First-principles data

Task: estimate the rev-vdW-DF2 with HSE06 band edges result for P on O's site in wurtzite BeO [P63mc] (with the pure elements as reservoirs) (remark: not checked against measurements).
Answer: defect formation enthalpy with the Fermi energy at midgap 11.02 eV and favoured charge state with the Fermi energy at the middle of the band gap -1 e

Q: What does rev-vdW-DF2 with HSE06 band edges give for a carbon atom occupying a cerium lattice site in ceria (CeO2) (with the pure elements as reservoirs) (remark: not checked against measurements)?
A: The defect formation enthalpy with the Fermi energy at midgap is 9.50 eV and the favoured charge state with the Fermi energy at the middle of the band gap is 0.00 e.

Q: What does scalar-relativistic LDA give for an isolated neutral Kr–Tc atom pair (lowest electronic state found, spin-unrestricted) (remark: unlike r2SCAN's)?
A: The 2M_S at R = 1.3 Å is 1 and the 2M_S at R = 2.2 Å is 3.

Task: estimate the optB88-vdW//rev-vdW-DF2 result for the reaction 9/2 Mo(s) + CH3CH2OH(g) → 2 Mo2C(s) + 1/2 MoO2(s) + 3 H2(g) (remark: not checked against measurements).
Answer: reaction energy without zero-point or thermal corrections -1.52 eV, free energy of reaction, ΔGr, at 200 °C and a partial pressure of 1 bar for each gas -3.05 eV, free energy of reaction, ΔGr, at 300 °C and a partial pressure of 1 bar for each gas -3.23 eV and free energy of reaction, ΔGr, at 400 °C and a partial pressure of 1 bar for each gas -3.42 eV